formula; case; theory; formation enthalpy [eV]
beta′-arsenic telluride; neutral V_As defect, 2e (0.39, 0.25, 0.21), As-rich environment; r2SCAN+rVV10; 0.48